DFT results

Crystal; Case; Theory; Remark; Activation barrier from the adsorbed reactant [eV]
IrO(chd)* → IrO* + chd* on the Ir(211) surface; chd: 1,3-cyclohexadiene; optB88-vdW//rev-vdW-DF2; "the same calculation in rev-vdW-DF2 missed its lab check; DFT didn't follow the whole path"; 0.10
elementary step CH3CH2C* → CH3CHC* + H* on the N-terminated (10-11) surface of ε-phase TaN; -; optB88-vdW//rev-vdW-DF2; "the same calculation in rev-vdW-DF2 missed its lab check; the barrier may be too low, as DFT didn't follow the whole path"; 0.55